LDA predicts that BiTeI (P3m1) (remark: the highest polar mode's) has a TO phonon at Γ of 152 cm⁻¹.